Q: What does DFT (r2SCAN) give for an In atom (bonded to 6 O; to 5 O without the defect; 2.61 Å from the defect) at an O vacancy holding two H (charge +2; as one H on metal and a hydroxyl; the missing O was bonded to 2 In and 2 Ga; nearest metals Ga at 1.8 Å, Ga at 1.9 Å, In at 2.7 Å, In at 3.2 Å and Ga at 3.5 Å) in amorphous ternary oxide containing indium and gallium in a mole ratio of 2 to 1 (remark: such values missed their lab check, which had only other elements; a learned potential made the glass; includes a lasting rearrangement of the glass)?
A: The ¹¹⁵In C_Q is 186 MHz and the quadrupolar asymmetry is 0.32.

Q: What does DFT (r2SCAN) give for an In atom (bonded to 5 O; 3.03 Å from the defect) at interstitial H (charge +1; as a hydroxyl; nearest metals In at 2.6 Å, In at 2.7 Å, In at 2.7 Å, In at 3.0 Å and In at 3.1 Å) in amorphous mixed oxide of indium, gallium and zinc in the atomic proportions 4:1:1 (remark: such values missed their lab check, which had only other elements; a learned potential made the glass)?
A: The ¹¹⁵In C_Q is 228 MHz and the quadrupolar asymmetry is 0.18.

Task: estimate the DFT (r2SCAN) result for an In atom (bonded to 5 O; to 6 O without the defect; 2.45 Å from the defect) at an O vacancy (charge +2; the missing O was bonded to 4 In; nearest metals In at 2.2 Å, In at 2.4 Å, In at 2.5 Å, In at 2.5 Å and In at 3.0 Å) in amorphous mixed oxide of indium, gallium and zinc in the atomic proportions 3:2:1 (remark: such values missed their lab check, which had only other elements; a learned potential made the glass).
Answer: ¹¹⁵In C_Q -257 MHz and quadrupolar asymmetry 0.54

Q: What does HSE06 on r²SCAN geometries give for an In atom (bonded to 6 O; 3.86 Å from the defect) at an O vacancy (charge +2; the missing O was bonded to 4 In; nearest metals In at 2.1 Å, In at 2.3 Å, In at 2.5 Å, In at 2.6 Å and In at 3.3 Å) in amorphous ternary oxide containing indium and zinc in a mole ratio of 2 to 1 (remark: such values missed their lab check, which had only other elements; a learned potential made the glass; the sign means little, as η is near 1)?
A: The ¹¹⁵In C_Q is 204 MHz.

Q: What does DFT (r2SCAN) give for an In atom (bonded to 5 O; 3.22 Å from the defect) at interstitial H (charge -1; as H on metal; nearest metals In at 1.9 Å, In at 2.0 Å, In at 2.8 Å, Zn at 3.0 Å and In at 3.2 Å) in amorphous ternary oxide containing indium and zinc in a mole ratio of 5 to 1 (remark: such values missed their lab check, which had only other elements; a learned potential made the glass; usually not the lowest form at this charge; includes a lasting rearrangement of the glass)?
A: The ¹¹⁵In C_Q is -269 MHz and the quadrupolar asymmetry is 0.55.